Simulation summary

Cd1 Pb1 Te2 [R$\bar{3}$m, #166], neutral Pb vacancy, periodic cell with 28 atoms / PBEsol0 (remark: doubtful) / theoretical widest DOS gap near the Fermi level E$_{F}$: 0.862 eV
Mo1 S1 Se3 Ti1 [P3m1, #156], neutral Se on the Mo site, periodic cell with 24 atoms / PBE+D3(BJ) / average outward relaxation of the first-neighbor shell around the defect: 0.114 angstrom / max. displacement of host atoms: 0.206 angstrom
gamma-tellurium(IV) oxide, (001)-oriented surface, 17.6 Å thin film / WC / ionization potential: 6.97 eV
Ta$_{2}$C (ditantalum carbide) [Fd$\bar{3}$m, #227], (001)-oriented surface, 8.8 Å thin film / LDA / near-Fermi-level density of states (DOS, window half-width ≈ 0.2 eV): 0.691 states/eV per atom